Task: estimate the HISS result for a V_N–O complex near the Si3N4/polar GaN interface (amorphous Si3N4 on GaN(000-1) (N face), interface no. 2, 1.4 Å from the interface into the Si3N4) (remark: one site in one model; shallow levels aren't counted).
Answer: equilibrium charge state with EF = E_VBM of GaN 1 e and lowest-energy charge state with the Fermi level at the GaN CBM -1 e